First-principles data

compound; space group; functional; remark; magnetic moment [μB per atom]
NiPd4Se; Cmmm; DFT-PBEsol; the magnetic order is undecided; 0.00
ThZr3Pt4; Cm; DFT-r2SCAN; -; 0.00
W5Si2; I4/mmm; DFT-r2SCAN; -; 0.00
PtTi2Te4; Cm; r2SCAN+rVV10; -; 0.00
Fe3Rh4In; Im-3m; DFT-r2SCAN; -; 1.67
SrAg3GaSe4; P42/mmc; DFT-r2SCAN; -; 0.00
SrCoMoN3; C2/m; DFT-r2SCAN; -; 0.00
LiMnPt2; P4/mmm; DFT-r2SCAN; -; 0.00
GeIrO3; Pm; DFT-r2SCAN; the magnetic order is undecided; 0.01
AlCrGeSe5; Pnma; r2SCAN+rVV10; the magnetic order is undecided; 0.38
ScRhCu2; P42/mmc; DFT-r2SCAN; -; 0.00
Mn2F5; P-1; r2SCAN+U; -; 0.00
GaGeCO6; P-1; r2SCAN+rVV10; the magnetic order is undecided; 0.06
Ca2Zr2N2S3; C2/m; DFT-r2SCAN; -; 0.00
Zr2ZnN; Cmcm; DFT-r2SCAN; -; 0.00
RuTeS; Pmn2_1; r2SCAN+rVV10; -; 0.00